DFT results

- HgZn3Se2Te2 (space group Pmm2, #25), uniaxial strain ∥ [100]: +1%: PBEsol hole eff. mass (directional harmonic avg.) 0.091 m₀, energy difference ΔE with respect to the unstrained lattice 0.445 meV atom⁻¹, tension-positive uniaxial stress 0.591 GPa
- Fe6AuSn4 (space group R-3m, #166): PBEsol lattice constant a 5.350 Å, cell parameter along the c axis 20.64 Å, volumetric mass density 9.804 g/cm^3, average nearest-neighbour interatomic distance 2.546 Å